First-principles data

Formula  Symmetry  Theory  Formation energy per atom [eV per atom]
ordered AuAl0.5Ga0.5O2  R-3m  r2SCAN meta-GGA  -1.70